First-principles data

When AlB2N2P (P-6m2) (at 2 GPa) is calculated with PBE+D3(BJ), the volume change is -6.084 %. We ran Stillinger-Weber (force field) on Hg6S5Se (P3m1) and found that its isotropic shear modulus μ (Hill approximation) is 23.18 GPa, its E_Hill is 62.19 GPa, its elastic modulus C11 is 98.21 GPa, its elastic modulus C12 is 51.53 GPa, its elastic modulus C13 is 46.56 GPa and its elastic modulus C33 is 102.6 GPa. When α-MgSO4 is calculated with rev-vdW-DF2, the direction-averaged hole mass mh (harmonic mean) is 2.047 m₀. We ran PBE on MgZnO2 (R3m) (at a pressure of 6 GPa) and found that its unit-cell edge length a is 3.223 Å, its cell parameter along the c axis is 15.66 Å, its ρ is 4.302 g/cc, its mean nearest-neighbour (NN) spacing is 1.961 Å, its d_min(Zn–first shell) is 1.974 Å and its longest Zn bond length in the first coordination shell is 1.983 Å.